According to r2SCAN, Cs2NiO3 [C2/m, monoclinic] has a maximum atomic magnetic moment μ_max of 1.86 μ_B, a magnetization of 0.00 T and a FM stabilisation energy against the most favourable competing order of -5.1 meV per magnetic atom.